First-principles data

Formula; Case; Theory; Remark; Result
Si-Ge bond breaking by HF2⁻(aq) in SiGe modeled as a Si(GeH3)(OH)2-GeH3 cluster; 3 additional explicit water molecules, 1 M etchant, associative mechanism; DLPNO-CCSD(T)/CBS//B3LYP-D4 plus ωB97M-V/SMD solvation; "this method missed its lab check; the change with temperature is unreliable; ωB97M-V's barriers for Ge and SiGe are far above those from measured etch rates"; decadic logarithm of the Eyring–Polanyi rate per bond in s⁻¹ at 80 °C with etchant at 1 mol dm⁻³ 2.4
aqueous cleavage of the Si-As bond of Si(OH)3-AsH2 (a cluster model of arsenic-doped silicon) by HF2⁻; 3 additional explicit water molecules, 1 M etchant, associative mechanism; r2SCAN-D4/SMD//B3LYP-D4; "this method missed its lab check; the change with temperature is unreliable"; decadic logarithm of the Eyring–Polanyi rate per bond in s⁻¹ at 80 °C with etchant at 1 mol dm⁻³ 2.7
aqueous W-O scission with HCl as the etching species (WO2(OH)-OWO2OH cluster for WO3); via initial addition of the incoming ligand to the metal, 1 M etchant as a preformed complex, 3 added explicit waters; r2SCAN-D4/SMD//B3LYP-D4; "this method missed its lab check; the change with temperature is unreliable; rough, as its top isn't a saddle; the metal has fewer neighbors than in many solids, so may react far more easily than its film; the metal may hold too few waters; ωB97M-V's barriers on metals are below measured ones; forms with a further bridge, which can be much lower, were left out"; log10 of the reaction rate per bond in 1/s from the Eyring equation at 80 °C with the preassociated etchant complex at 1 M 6.8
splitting of Si(OH)3-OSiH3 (model cluster for SiO2) at its Si–O bond by the OH⁻ anion together with the N(CH3)4⁺ cation in aqueous medium; 1 M pre-complexed etchant, +3 explicit H2O, associative route; r2SCAN-D4/SMD//B3LYP-D4; "this method missed its lab check; the change with temperature is unreliable"; log10 of the reaction rate per bond in 1/s from the Eyring equation at 80 °C with the preassociated etchant complex at 1 M 4.8
the aqueous cleavage of the Si-N bond of SiF3-NHSiH3 (a cluster model of silicon nitride) by water; 3 further explicit waters, in pure water, associative path; r2SCAN-D4/SMD//B3LYP-D4; "this method missed its lab check; the change with temperature is unreliable; ωB97M-V's Si-N barriers are far below those from measured etch rates"; "base-10 logarithm of the per-bond Eyring rate (s⁻¹) in neat water at 80 °C 8.1; base-10 logarithm of the per-bond Eyring rate (s⁻¹) in neat water at 160 °C 7.6"
aqueous cleavage of the Si-O bond of Si(OH)2-O in the ring Si(OH)2O(SiH2O)3 (a cluster model of SiO2) by F⁻; 3 additional explicit water molecules, 1 M etchant, associative mechanism; r2SCAN-D4/SMD//B3LYP-D4; "this method missed its lab check; the change with temperature is unreliable"; decadic logarithm of the Eyring–Polanyi rate per bond in s⁻¹ at 80 °C with etchant at 1 mol dm⁻³ 3.6
aqueous Si-O scission with HCl as the etching species (Si(OSiH3)F2-OSiH3 cluster for SiO2); 1 M pre-complexed etchant, +3 explicit H2O, associative route; r2SCAN-D4/SMD//B3LYP-D4; "this method missed its lab check; the change with temperature is unreliable"; log10 of the reaction rate per bond in 1/s from the Eyring equation at 80 °C with the preassociated etchant complex at 1 M -3.3
aqueous cleavage of the Si-Si bond of Si(SiH3)(NH2)(OH)-SiH3 (a cluster model of silicon with nitrogen) by water; extra explicit H2O: 3, medium: pure water, mechanism: associative; LC-ωPBE-D3(BJ)/SMD//B3LYP-D4; "this method missed its lab check; the change with temperature is unreliable"; "base-10 logarithm of the per-bond Eyring rate (s⁻¹) in neat water at 80 °C 1.5; base-10 logarithm of the per-bond Eyring rate (s⁻¹) in neat water at 160 °C 1.9"
reaction of the OH⁻ ion with Si(GeH3)2F-H (a cluster model of SiGe) in water that breaks the Si-H bond; 3 additional explicit water molecules, 1 M etchant, associative mechanism; PBE0-D3(BJ)/SMD//B3LYP-D4; "this method missed its lab check; the change with temperature is unreliable"; decadic logarithm of the Eyring–Polanyi rate per bond in s⁻¹ at 80 °C with etchant at 1 mol dm⁻³ 5.2
cleavage of the Ga–O bond of Ga(OH)2(H2O)–OSi(OH)3, a molecular model of gallium silicate, by HF together with H3O⁺ in water; via initial addition of the incoming ligand to the metal, 1 M etchant as a preformed complex, 3 added explicit waters; LC-ωPBE-D3(BJ)/SMD//B3LYP-D4; "this method missed its lab check; the change with temperature is unreliable; the metal has fewer neighbors than in many solids, so may react far more easily than its film; the metal may hold too few waters; ωB97M-V's barriers on metals are below measured ones; forms with a further bridge, which can be much lower, were left out"; log10 of the reaction rate per bond in 1/s from the Eyring equation at 80 °C with the preassociated etchant complex at 1 M 7.3
rupture of the Si–N bond of Si(OSiH3)2(OH)-NHSiH3 (a model cluster for silicon oxynitride) by a water molecule with the aid of H3PO4 in aqueous solution; 3 additional explicit water molecules, 1 M etchant, associative mechanism; r2SCAN-D4/SMD//B3LYP-D4; "this method missed its lab check; the change with temperature is unreliable; ωB97M-V's Si-N barriers are far below those from measured etch rates"; "decadic logarithm of the Eyring–Polanyi rate per bond in s⁻¹ at 80 °C with etchant at 1 mol dm⁻³ 2.5; decadic logarithm of the Eyring–Polanyi rate per bond in s⁻¹ at 160 °C with etchant at 1 mol dm⁻³ 2.4"
Ge-H cleavage in Ge(GeH3)2F-H by F⁻ (Ge cluster model, aqueous); 3 additional explicit water molecules, 1 M etchant, associative mechanism; r2SCAN-D4/SMD//B3LYP-D4; "this method missed its lab check; the change with temperature is unreliable; ωB97M-V's barriers for Ge and SiGe are far above those from measured etch rates"; decadic logarithm of the Eyring–Polanyi rate per bond in s⁻¹ at 80 °C with etchant at 1 mol dm⁻³ -8.7
Ge-Si bond breaking by HF2⁻(aq) in SiGe modeled as a GeH(OH)2-SiH3 cluster; 3 more waters included explicitly, 1 mol dm⁻³ etchant, proceeds directly with no adduct; LC-ωPBE-D3(BJ)/SMD//B3LYP-D4; "this method missed its lab check; the change with temperature is unreliable; ωB97M-V's barriers for Ge and SiGe are far above those from measured etch rates"; decadic logarithm of the Eyring–Polanyi rate per bond in s⁻¹ at 80 °C with etchant at 1 mol dm⁻³ -12.7
breaking of the silicon-silicon bond in SiH(SiH3)2-SiH3 (a molecular model of silicon) by H3PO4 under aqueous conditions; 3 more waters included explicitly, 1 mol dm⁻³ etchant, proceeds directly with no adduct; PBE0-D3(BJ)/SMD//B3LYP-D4; "this method missed its lab check; the change with temperature is unreliable"; "decadic logarithm of the Eyring–Polanyi rate per bond in s⁻¹ at 80 °C with etchant at 1 mol dm⁻³ -10.5; decadic logarithm of the Eyring–Polanyi rate per bond in s⁻¹ at 160 °C with etchant at 1 mol dm⁻³ -8.1"
H3PO4-facilitated splitting of the Si–N linkage of Si(NH2)(OH)2-N(SiH3)2 (a molecular model of silicon nitride) by water in aqueous media; 3 additional explicit water molecules, 1 M etchant, associative mechanism; ωB97M-V/C-PCM//B3LYP-D4; "this method missed its lab check; the change with temperature is unreliable; ωB97M-V's Si-N barriers are far below those from measured etch rates"; "decadic logarithm of the Eyring–Polanyi rate per bond in s⁻¹ at 80 °C with etchant at 1 mol dm⁻³ 7.2; decadic logarithm of the Eyring–Polanyi rate per bond in s⁻¹ at 160 °C with etchant at 1 mol dm⁻³ 6.2"
aqueous cleavage of the Si-C bond of Si(OH)3-C≡CH (a cluster model of a low-k film, as made or after a plasma) by water; extra explicit H2O: 3, medium: pure water, mechanism: associative; ωB97M-V/C-PCM//B3LYP-D4; "this method missed its lab check; the change with temperature is unreliable"; "base-10 logarithm of the per-bond Eyring rate (s⁻¹) in neat water at 80 °C -5.8; base-10 logarithm of the per-bond Eyring rate (s⁻¹) in neat water at 160 °C -4.0"
the aqueous cleavage of the Si-N bond of Si(OH)2-NH in the ring Si(OH)2NH(SiH2NH)3 (a cluster model of silicon nitride) by water (helped by H3PO4); 3 further explicit waters, etchant at 1 mol/L, associative path; LC-ωPBE-D3(BJ)/SMD//B3LYP-D4; "this method missed its lab check; the change with temperature is unreliable; ωB97M-V's Si-N barriers are far below those from measured etch rates"; "decadic logarithm of the Eyring–Polanyi rate per bond in s⁻¹ at 80 °C with etchant at 1 mol dm⁻³ 4.0; decadic logarithm of the Eyring–Polanyi rate per bond in s⁻¹ at 160 °C with etchant at 1 mol dm⁻³ 3.6"
reaction in which peracetic acid oxidizes the Si–Ge bond of the SiGe model cluster Si(GeH3)(OH)2–GeH3 in water; 3 more waters included explicitly, 1 mol dm⁻³ etchant, oxidation proceeds stepwise; LC-ωPBE-D3(BJ)/SMD//B3LYP-D4; "this method missed its lab check; the change with temperature is unreliable; ωB97M-V's barriers for Ge and SiGe are far above those from measured etch rates"; decadic logarithm of the Eyring–Polanyi rate per bond in s⁻¹ at 80 °C with etchant at 1 mol dm⁻³ -1.5
acid hydrolysis of the Al–As bond in the AlAs cluster model AlCl2(H2O)-AsH2 by aqueous H3O⁺; 3 extra explicit H2O, [etchant] = 1 M, hydrolysis pathway; PBE0-D3(BJ)/SMD//B3LYP-D4; "this method missed its lab check; the change with temperature is unreliable; the metal has fewer neighbors than in many solids, so may react far more easily than its film; the metal may hold too few waters; ωB97M-V's barriers on metals are below measured ones"; "decadic logarithm of the Eyring–Polanyi rate per bond in s⁻¹ at 80 °C with etchant at 1 mol dm⁻³ 7.0; decadic logarithm of the Eyring–Polanyi rate per bond in s⁻¹ at 160 °C with etchant at 1 mol dm⁻³ 6.2"
water attack on cluster-modeled SiO2 (Si(OH)2F-OSi(OH)3) with Si-O bond rupture in aqueous solution; extra explicit H2O: 3, medium: pure water, mechanism: associative; PBE0-D3(BJ)/SMD//B3LYP-D4; "this method missed its lab check; the change with temperature is unreliable"; "base-10 logarithm of the per-bond Eyring rate (s⁻¹) in neat water at 80 °C 3.9; base-10 logarithm of the per-bond Eyring rate (s⁻¹) in neat water at 160 °C 3.7"
Si-N bond-breaking reaction in wet etching of silicon nitride (modeled as a Si(NH2)2(OH)-NHSiH3 cluster) by aqueous OH⁻ with N(CH3)4⁺; 1 M pre-complexed etchant, +3 explicit H2O, associative route; PBE0-D3(BJ)/SMD//B3LYP-D4; "this method missed its lab check; the change with temperature is unreliable; ωB97M-V's Si-N barriers are far below those from measured etch rates"; log10 of the reaction rate per bond in 1/s from the Eyring equation at 80 °C with the preassociated etchant complex at 1 M 2.9
aqueous Ga-O scission with HCl as the etching species (GaF2(H2O)-OGa(OH)2(H2O) cluster for Ga2O3); via initial addition of the incoming ligand to the metal, 1 M etchant as a preformed complex, 3 added explicit waters; ωB97M-V/C-PCM//B3LYP-D4; "this method missed its lab check; the change with temperature is unreliable; the metal has fewer neighbors than in many solids, so may react far more easily than its film; the metal may hold too few waters; ωB97M-V's barriers on metals are below measured ones; forms with a further bridge, which can be much lower, were left out"; log10 of the reaction rate per bond in 1/s from the Eyring equation at 80 °C with the preassociated etchant complex at 1 M 5.1
aqueous cleavage of the Si-C bond of SiF-CH2 at a corner of the cage Si4(CH2)6, whose other corners bear H (a cluster model of SiC) by OH⁻; 3 additional explicit water molecules, 1 M etchant, associative mechanism; PBE0-D3(BJ)/SMD//B3LYP-D4; "this method missed its lab check; the change with temperature is unreliable"; decadic logarithm of the Eyring–Polanyi rate per bond in s⁻¹ at 80 °C with etchant at 1 mol dm⁻³ -7.0
the aqueous cleavage of the Si-Si bond of SiH2(SiH3)-SiH3 (a cluster model of silicon) by HF; no further explicit waters, etchant at 1 mol/L, direct path with no adduct; r2SCAN-D4/SMD//B3LYP-D4; "this method missed its lab check; the change with temperature is unreliable"; decadic logarithm of the Eyring–Polanyi rate per bond in s⁻¹ at 80 °C with etchant at 1 mol dm⁻³ -13.8
aqueous cleavage of the Sb-O bond of Sb(OH)2-OSb(OH)2 (a cluster model of the native oxide of a III-V compound of Sb) by water; extra explicit H2O: 3, medium: pure water, mechanism: associative; ωB97M-V/C-PCM//B3LYP-D4; "this method missed its lab check; the change with temperature is unreliable"; "base-10 logarithm of the per-bond Eyring rate (s⁻¹) in neat water at 80 °C 0.5; base-10 logarithm of the per-bond Eyring rate (s⁻¹) in neat water at 160 °C 1.0"
Hf-O bond breaking by OH⁻(aq) in HfO2 modeled as a Hf(OH)3-OHf(OH)3 cluster; 3 extra explicit H2O, [etchant] = 1 M, hydrolysis pathway; PBE0-D3(BJ)/SMD//B3LYP-D4; "this method missed its lab check; the change with temperature is unreliable; the metal has fewer neighbors than in many solids, so may react far more easily than its film; the metal may hold too few waters; ωB97M-V's barriers on metals are below measured ones; forms with a further bridge, which can be much lower, were left out"; decadic logarithm of the Eyring–Polanyi rate per bond in s⁻¹ at 80 °C with etchant at 1 mol dm⁻³ 5.5
aqueous cleavage of the Si-H bond of Si(SiH3)3-H (a cluster model of silicon) by HF2⁻ with NH4⁺; 1 M pre-complexed etchant, +3 explicit H2O, associative route; PBE0-D3(BJ)/SMD//B3LYP-D4; "this method missed its lab check; the change with temperature is unreliable"; log10 of the reaction rate per bond in 1/s from the Eyring equation at 80 °C with the preassociated etchant complex at 1 M -1.4
Al-O bond breaking by OH⁻(aq) in Al2O3 modeled as an Al(OH)2(H2O)-OAl(OH)2(H2O) cluster; 3 extra explicit H2O, [etchant] = 1 M, hydrolysis pathway; PBE0-D3(BJ)/SMD//B3LYP-D4; "this method missed its lab check; the change with temperature is unreliable; the metal has fewer neighbors than in many solids, so may react far more easily than its film; the metal may hold too few waters; ωB97M-V's barriers on metals are below measured ones; forms with a further bridge, which can be much lower, were left out"; decadic logarithm of the Eyring–Polanyi rate per bond in s⁻¹ at 80 °C with etchant at 1 mol dm⁻³ 8.2
the aqueous cleavage of the Si-Si bond of Si(SiH3)2F-SiH3 (a cluster model of silicon) by HF; 3 further explicit waters, etchant at 1 mol/L, associative path; LC-ωPBE-D3(BJ)/SMD//B3LYP-D4; "this method missed its lab check; the change with temperature is unreliable; the vibrations don't confirm a saddle"; decadic logarithm of the Eyring–Polanyi rate per bond in s⁻¹ at 80 °C with etchant at 1 mol dm⁻³ -3.9
wet chemical oxidation of the Ga-As bond in GaAs (cluster model Ga(OH)2(H2O)-AsH2) by aqueous H2O2; 3 more waters included explicitly, 1 mol dm⁻³ etchant, oxidation proceeds stepwise; ωB97M-V/C-PCM//B3LYP-D4; "this method missed its lab check; the change with temperature is unreliable; B3LYP-D4 and ωB97M-V disagree, so the saddle may be misplaced; probably too high, as this functional overestimates saddles with a long O-O bond; the metal has fewer neighbors than in many solids, so may react far more easily than its film; the metal may hold too few waters; ωB97M-V's barriers on metals are below measured ones"; decadic logarithm of the Eyring–Polanyi rate per bond in s⁻¹ at 80 °C with etchant at 1 mol dm⁻³ -5.7
aqueous cleavage of the Zn-O bond of Zn(OH)(H2O)2-OIn(OH)2(H2O) (a cluster model of an oxide of In, Ga, Zn or Sn, such as IGZO or ITO) by F⁻; pathway with the entering group first bound to the metal, at 1 M etchant with 3 more explicit waters; ωB97M-V/C-PCM//B3LYP-D4; "this method missed its lab check; the change with temperature is unreliable; the metal has fewer neighbors than in many solids, so may react far more easily than its film; the metal may hold too few waters; ωB97M-V's barriers on metals are below measured ones; forms with a further bridge, which can be much lower, were left out"; decadic logarithm of the Eyring–Polanyi rate per bond in s⁻¹ at 80 °C with etchant at 1 mol dm⁻³ 5.8
H3PO4-mediated Si–N bond cleavage in the Si(NHSiH3)(NH2)2-NH2 cluster model of SiN_x in water; 3 additional explicit water molecules, 1 M etchant, associative mechanism; PBE0-D3(BJ)/SMD//B3LYP-D4; "this method missed its lab check; the change with temperature is unreliable; ωB97M-V's Si-N barriers are far below those from measured etch rates"; "decadic logarithm of the Eyring–Polanyi rate per bond in s⁻¹ at 80 °C with etchant at 1 mol dm⁻³ 6.9; decadic logarithm of the Eyring–Polanyi rate per bond in s⁻¹ at 160 °C with etchant at 1 mol dm⁻³ 8.0"